MgAg2I4 (I-42m, tetragonal)
functional: PBEsol+D3(BJ)
Debye temperature (elastic): 100.1 K

Pd6Au5Ag (P2/m, monoclinic)
functional: DFT-PBEsol
Debye temperature (elastic): 242.8 K

Cu2Ga4P2Se3S (C2)
functional: DFT-HSE06
Debye temperature (elastic): 338.3 K

SnSi2Ge3 (C222_1, orthorhombic)
functional: GFN1-xTB (tight binding)
Debye temperature (elastic): 314.9 K